DFT results

We ran r²SCAN on r²SCAN+rVV10 geometries on an F atom (bonded to C; one of 4 alike) of gaseous tetrafluoroethylene (C2F4) (isolated molecule) and found that its net Bader charge of the fluorine atom in the ground state is -0.65 e and its Bader charge on F in the core-hole state, including the charge of the hole is 0.09 e.

When the gas-phase dissociative electron attachment e⁻ + Se(OMe)2 → Se(OMe) + OCH3⁻ is calculated with CCSD(T)//ωB97X-D3(BJ) (remark: not checked against measurements), the reaction threshold energy from thermochemistry at 0 K is 0.96 eV.

We ran PBEsol on adsorbed atomic N on the (0001) surface of Ru (P63/mmc) (unreconstructed, with the B step (close-packed, with a triangular microfacet), on the vicinal (01-19) surface with terraces 10.5 Å wide on average, between A and B steps in turn, one N per 8.1 Å of step, with N at the step, bonded to 2 Ru of the step's edge) (remark: converged only to about 0.04 eV) and found that its work function change relative to the clean surface is 0.17 eV.

We ran LAK on r²SCAN geometries on an O atom (bonded to 3 In and 1 Ga; 3.35 Å from the defect) at an O vacancy holding one H (charge +1; as H on metal; the missing O was bonded to 3 In and 1 Zn; nearest metals Zn at 1.8 Å, In at 2.1 Å, In at 2.4 Å, In at 2.5 Å and Ga at 3.6 Å) in InGaZnO4 with an amorphous structure (remark: such values missed their lab check; a learned potential made the glass) and found that its oxygen-17 quadrupolar coupling C_Q is 1.80 MHz.

When a Re atom occupying a Zr lattice site in monoclinic ZrO2 (P21/c) (total spin moment of 0 μB in the +3 charge state and 1 μB in the +2 charge state) is calculated with DD-r²SCAN (remark: the host also self-traps holes; such barriers missed their lab check, and real ones can be far lower), the classical h⁺ capture barrier (CCD curve crossing, q_initial = +2) is 0.21 eV and the nonradiative hole capture barrier in the Marcus approximation, charge state +2 before capture is 0.16 eV.

We ran r²SCAN on HSE06 geometries on F on O's site next to Ge on Si's site in α-quartz SiO2 (P3221) (charge 0, spin 1/2, about C1 symmetry, nucleus: O with 1 Si at 1.62 Å and 1 Ge at 1.76 Å, 1.76 Å from the atom with the most spin, mean of 2 alike) and found that its ¹⁷O CQ is -5.34 MHz and its N↑ − N↓ in the atom's Voronoi cell is 0.110 electrons.

We ran ωB97X-D3(BJ) on gaseous Ru(O2CH)2 (name: bis(formato)ruthenium) and found that its distance from the ruthenium centre to a ligand oxygen atom is 2.088 angstrom, its θ_min(O–Ru–O) is 62 ° and its maximum O–Ru–O valence angle is 180 °.

When the dissociation of adsorbed H2O into adsorbed OH and H on O-precovered Mo(110) (10.7 O atoms per nm²) (simulation cell of 1.12 nm² in the surface plane) is calculated with rev-vdW-DF2 (remark: this method missed its lab check on clean surfaces' barriers; the layer has a lower arrangement that the search missed; counts from the reactant's rearranged layer; any barrier to entering the layer is left out), the ETS relative to the gas-phase reactant is -0.02 eV.

We ran r2SCAN on a C atom occupying a Ba lattice site in tetragonal BaTiO3 (P4mm) (remark: the perfect host is probably unstable at 0 K) and found that its Bader charge on C for defect charge state q = +2 is 2.30 e and its Bader charge on C for defect charge state q = 0 is 1.14 e.

We ran transition-state theory on HSE06-D3(BJ)//r²SCAN+rVV10 on the reaction O-H* + Ru(tmm)(CO)3 → O-Ru(CO)3(tmm·H)* (Ru(tmm)(CO)3 = tricarbonyl(trimethylenemethane)ruthenium) at a full inhibitor layer of acetic acid (bound by AcOH + OH* → C2H3O2* + H2O; 3.4 per nm²), less one molecule per cell, on amorphous WO3 with 4.1 OH per nm² (a model of tungsten's native oxide) (1.46 nm² cell, gas at 10 Pa) (remark: not checked against measurements; from a constrained structure, not a true saddle; one patch of a glass that a learned potential made; with estimated vibrations) and found that its Arrhenius activation energy of the reaction from the adsorbed state at 250 °C is 1.01 eV, its log10[k(250 °C)/s⁻¹] for the adsorbed precursor state reacting is 3.3, its log10 of the reverse rate constant in s⁻¹ at 250 °C is 5.8 and its lg(rf / s⁻¹) per site, reverse reaction excluded, T = 250 °C is -2.5.

When the gas-phase dissociation GeMe(NH2) → GeMe + NH2 is calculated with r²SCAN-D4//ωB97X-D3(BJ) (remark: not checked against measurements), the bond dissociation energy D_0 is 3.65 eV.

When hydrogen interstitial (H_i) in amorphous In-Zn oxide with In:Zn = 1:1 (mean of 4 sites, each with 2 In nearest neighbours) is calculated with HSE06 (remark: a learned potential made the glass; probably too shallow; leaves out levels buried in the valence band; some of its traps are shallow in r2SCAN, and may ionise in a larger cell), the occupied Kohn–Sham level of H with respect to the conduction-band bottom at charge -1 is -1.53 eV.

We ran r²SCAN+rVV10 on the reaction N-H* + Hf(MeCp)2Me(OMe) → N-Hf(MeCp)2Me* + MeOH (Hf(MeCp)2Me(OMe) = methoxo(methyl)bis(methylcyclopentadienyl)hafnium) at a full inhibitor layer of butanal (bound by butanal → C4H8O*; 0.9 per nm²) on amorphous Si3N4 with 4.3 NH2 and 4.3 NH per nm² (1.16 nm² cell) (remark: not checked against measurements; its edge-sharing tetrahedra may be unusually reactive; one patch of a glass that a learned potential made; the slab has a lower form) and found that its apparent barrier (transition state vs. separated reactants) is 0.15 eV, its transition-state energy relative to the adsorbed state is 1.23 eV, its shift of the transition-state energy by the inhibitor, inhibited less uninhibited surface, each at its best site is 0.24 eV, its adsorbed-product state energy with respect to the isolated reactants is -0.44 eV and its reaction energy between isolated reactants and isolated products is 0.12 eV.

When interstitial Ti in monoclinic HfO2 (P21/c) (net spin 1 μB at charge +1 and 0 μB at charge 0) is calculated with r²SCAN + one-dimensional multiphonon theory with HSE06 coupling (remark: the spin is unsure; near or past the s-wave limit, so it only shows fast capture; such values missed their lab check badly, and real capture can be far faster), the electron-capture cross section of the +1 charge state at room temperature, direct multiphonon process is 4.6e-13 cm².

When a W atom occupying an In lattice site in cubic In2O3 (ground-state structure at each charge state q) is calculated with DD-r²SCAN (remark: not checked against measurements), the lowest of the three principal elastic dipole components, charge +3, Fermi level pinned to the VBM (positive = lattice dilation) is 0.3 eV, the elastic dipole P_mid (intermediate eigenvalue, positive for outward expansion of the crystal), charge +3, EF = VBM is 1.1 eV and the most positive principal value of the elastic dipole tensor for charge state +3, Fermi level pinned at the VBM (positive for an expansive defect) is 1.4 eV.

When a Si DB with three Si nearest neighbours near the interface of Si(001)/SiO2/HfO2 (0.7 Å into the Si from interface 4, the lower (001) face of Si against SiO2, Fermi level at the VBM of Si, against H2 molecules) is calculated with r2SCAN (remark: one site in one model; a lower electronic state wasn't relaxed; not checked against measurements), the defect formation energy from the H-passivated site, charge state +1 is 1.20 eV.

We ran r2SCAN on P21/c ZrO2 co-doped with 12.5% Y and 6.25% Ge on the cation sublattice, charge-compensated by vacancies on 3.12% of O sites (no applied stress, one SQS realization with cell contents Zr26Y4Ge2O62) (remark: not checked against measurements) and found that its shortest edge length of the pseudo-cubic unit cell is 5.162 angstrom, its middle pseudocubic lattice parameter is 5.204 angstrom and its largest pseudocubic lattice parameter is 5.383 angstrom.

When InTaS2 (P-6m2) (r2SCAN structure) is calculated with LAK, the ballistic-limit conductance per cross-sectional area, current crossing the (0001) plane is 0.204 ×10¹⁵ S/m², the ballistic-limit conductance per cross-sectional area, current crossing the (10-10) plane is 0.400 ×10¹⁵ S/m², the ballistic-limit conductance per cross-sectional area, current crossing the (11-20) plane is 0.397 ×10¹⁵ S/m² and the ballistic-limit conductance per cross-sectional area, current crossing the (10-11) plane is 0.401 ×10¹⁵ S/m².

We ran HSE06-D3(BJ)//r²SCAN+rVV10 on a neutral Sc atom on Ga's site in GaN(0001)-2×2, N adatom structure, H-covered (1.05 nm² slab cell) (remark: r2SCAN+rVV10 missed its lab check) and found that its segregation energy from the fifth atomic layer to the top atomic layer (a covered site) (negative if favourable) is 0.78 eV, its segregation energy from the fifth atomic layer to the top atomic layer (a site that bears an adatom) (negative if favourable) is -0.69 eV and its fifth-to-third atomic layer segregation energy ΔE_seg (negative when energetically favored) is -0.60 eV.

We ran HISS on substitutional N at the O site in a-InGaZnO with In:Ga:Zn = 2:3:1 (O site originally coordinated by two Ga at 1.86 and 2.06 Å and two In at 2.20 and 2.23 Å) (remark: a learned potential made the glass; not checked against measurements, and a related check on crystals missed; one site in one model) and found that its ΔE for filling V_O with ½N2 (q = 0 → -1, EF = E_CBM, negative if favorable) is -1.41 eV and its ΔE for filling V_O with ½N2 (q = +2 → -1, EF = E_CBM, negative if favorable) is -2.76 eV.

When the dissociation of gas-phase MoCl4I⁺ into MoCl3I⁺ and Cl is calculated with ωB97M-V//ωB97X-D3(BJ) (remark: not checked against measurements; unsure, as CCSD(T) disagrees; a ground state's spin is unsure), the dissociation energy D_0 is 1.21 eV.

When an N atom (bonded to H and 2 C, and to Al of the surface) of intact adsorbed HNEtMe on pristine NiAl (110) facet (adsorbate coverage of 1.08 per nm²) is calculated with r²SCAN on r²SCAN+rVV10 geometries, the net Bader charge of the nitrogen atom in the ground state is -1.31 e, the Bader charge on N in the core-hole state, including the charge of the hole is -1.28 e and the number of electrons gained by the adsorbate on core-hole formation from Bader analysis, which overestimates the charge transfer is 0.33.

We ran ωB97M-V//ωB97X-D3(BJ) on gaseous SH(OMe) (name: hydrido(methoxo)sulfur) and found that its change in cation energy upon geometry optimization from the neutral structure is -0.76 eV.

When an H atom (neighbours In at 1.84 Å (which has 5 O), Zn at 1.86 Å (4 O), Zn at 1.87 Å (4 O); nearest O at 2.33 and 2.37 Å) at interstitial H (charge -1; as H on metal; nearest metals In at 1.8 Å, Zn at 1.9 Å, Zn at 1.9 Å, Zn at 2.3 Å and Ga at 3.2 Å) in amorphous In-Ga-Zn-O (In:Ga:Zn = 2:1:1) is calculated with LAK on r²SCAN geometries (remark: such values missed their lab check, which had only other elements; a learned potential made the glass; usually not the lowest form at this charge), the ²H quadrupole coupling C_Q (eQV_zz/h) is 0.046 MHz and the EFG tensor asymmetry is 0.66.